DFT results

* the reaction CH2CCHC* + O* → CHCCHC* + OH* on Ru(0001): harmonic transition-state theory on RPBE//rev-vdW-DF2 log10 of the forward rate constant in s⁻¹ at 200 °C, per site at unit coverages -2.4, log10 of the forward rate constant in s⁻¹ at 300 °C, per site at unit coverages 0.4, log10 of the forward rate constant in s⁻¹ at 400 °C, per site at unit coverages 2.3, log10 k_b (s⁻¹ per site, unit coverages) at 300 °C 3.7
* the reaction BHOH* → BOH* + H* on Mo(111): harmonic transition-state theory on r2SCAN+rVV10//rev-vdW-DF2 (remark: the same calculation in rev-vdW-DF2 missed its lab check on barriers) log₁₀ of the forward rate constant k_f (s⁻¹) at 200 °C 11.2, log₁₀ of the forward rate constant k_f (s⁻¹) at 300 °C 11.5, log₁₀ of the forward rate constant k_f (s⁻¹) at 400 °C 11.8, log10 k_b (s⁻¹ per site, unit coverages) at 300 °C 10.1
* the reaction chain-C6* → CCCCC* + C* on Rh(211), chain-C6: a chain of bare carbon atoms: harmonic transition-state theory on r2SCAN+rVV10//rev-vdW-DF2 (remark: the same calculation in rev-vdW-DF2 missed its lab check on barriers; the slab's lower magnetic state isn't used) log₁₀ of the forward rate constant k_f (s⁻¹) at 200 °C 1.6, log₁₀ of the forward rate constant k_f (s⁻¹) at 300 °C 3.7, log₁₀ of the forward rate constant k_f (s⁻¹) at 400 °C 5.1, log10 k_b (s⁻¹ per site, unit coverages) at 300 °C -0.4
* reaction of adsorbed cyclo[CCCH2CH2CCHCH2CH2] with adsorbed O to adsorbed cyclo[CCCH2CH2CHCCH2CH] and OH on Ir(211): harmonic transition-state theory on RPBE//rev-vdW-DF2 (remark: the barrier may be too low, as DFT didn't follow the whole path) log10 of the forward rate constant in s⁻¹ at 200 °C, per site at unit coverages -12.9, log10 of the forward rate constant in s⁻¹ at 300 °C, per site at unit coverages -8.3, log10 of the forward rate constant in s⁻¹ at 400 °C, per site at unit coverages -5.1, log10 k_b (s⁻¹ per site, unit coverages) at 300 °C -7.5